Simulation summary

formula & system & functional & remark & C_Q(¹⁷O) [MHz] \\
\hline
amorphous InGaZnO4 of low density (4.75 g/cm³) & O atom (bonded to 1 Ga and 2 Zn; 3.70 Å from the defect) at an O vacancy (charge 0; the missing O was bonded to 1 In and 2 Ga; nearest metals Ga at 1.5 Å, In at 1.9 Å, Ga at 2.7 Å, Zn at 3.2 Å and Zn at 3.3 Å) & HSE06 on r2SCAN geometries & such values missed their lab check; a learned potential made the glass & 4.86 \\